{"formula": "clean Co(0001) surface", "case": "surface Co atom (bonded to 9 Co, and to C of the adsorbate; level with the adsorbate-free surface's top heavy atom; one of 6 alike) beside reacted Mo(CO)6 (split into C5MoO5 (on Co) and CO (on Co)), adsorbed at a surface density of 1.19 × 10¹⁴ per cm²", "xc": "RPBE ΔSCF on r2SCAN+rVV10 geometries", "remark": "its lab check passed, but had no case like this; its calibration, in a metal, may not carry over; other products may be lower; about the mean of a spin-split line", "core-level Co 2p3/2 binding energy (from the Fermi level, calibrated to one measured line) [eV]": 778.14}